Simulation summary

compound; symmetry; method; result
ordered Hf1.5Zr0.5Co; Fmm2, #42; r2SCAN; "Hf 5d PDOS per atom integrated over occupied states 3.1; band center ε_5d − EF of occupied Hf states -1.89 eV; Zr 4d PDOS per atom integrated over occupied states 3.1; band center ε_4d − EF of occupied Zr states -1.87 eV; Co 3d PDOS per atom integrated over occupied states 7.8; band center ε_3d − EF of occupied Co states -2.16 eV"
V8C2N; C2/m, #12; r2SCAN; "CIE 1976 lightness 80; CIELAB a* (+ red, − green) 0.00; color parameter b* 0.00; C* (CIELAB color) 0.00"
KAcTe4; P4/nbm, #125; r²SCAN+rVV10; "K 3p PDOS per atom integrated over occupied states 6.0; potassium 3p band centre (filled states only, valence band top at zero) -14.28 eV; Ac 6d PDOS per atom integrated over occupied states 2.0; Ac 5f PDOS per atom integrated over occupied states 0.4; actinium 5f band centre (filled states only, valence band top at zero) -3.05 eV; Te 5s PDOS per atom integrated over occupied states 1.8"
Ta2PtSe6; C2/m, #12; r²SCAN+rVV10; Ta spin moment magnitude (with SOC) 0.17 Bohr magnetons
SrAlSi; P6_3/mmc, #194; r2SCAN; "average Bader volume of Sr 20.4 Å^3; average Bader volume of Al 15.3 Å^3; average Bader volume of Si 39.1 Å^3"
Sr3Cu2Sn7; Cmmm, #65; r2SCAN; average volume per atom 27 Å^3/atom
Rb2MgPd2O6; C2/m, #12; r2SCAN; "average partial charge on rubidium by Bader partitioning 0.86 e; average partial charge on magnesium by Bader partitioning 1.75 e; average partial charge on palladium by Bader partitioning 1.43 e; average partial charge on oxygen by Bader partitioning -1.06 e"
CaMg3Ga4; P4/mmm, #123; r2SCAN; "unscreened free-carrier plasma energy ħω_p 6.58 eV; lowest of the three principal unscreened plasma energies 6.12 eV; lowest plasmon excitation energy 12.89 eV; −ε1/ε2 at 633 nm 2.5; solar absorptance of an opaque sample 17 %; T_vis of a 10 nm film 31 %"
CsPrP4O12; P2_1, #4; r2SCAN; "nearest-neighbour P–O distance 1.47 Å; nearest-neighbour Pr–O distance 2.40 Å; nearest-neighbour Cs–O distance 3.04 Å"
SrLa2Te3; P-3m1, #164; r²SCAN+rVV10; "unscreened free-carrier plasma energy ħω_p 2.69 eV; lowest of the three principal unscreened plasma energies 1.30 eV; lowest plasmon excitation energy 1.51 eV; photon-energy span of the clear window above the plasmon 0.00 eV; solar absorptance of an opaque sample 63 %; T_vis of a 10 nm film 73 %"
YIrAl4; Pmma, #51; r2SCAN; "density of states at the Fermi level with spin-orbit coupling 0.25 per eV per atom; cohesive energy Ec including the spin-orbit interaction 4.87 eV per atom"
NiNpCl6; P-31m, #162; r²SCAN+U+rVV10; "convex hull distance ΔE_hull 64 meV per atom; ρ_calc 3.96 g/cm3"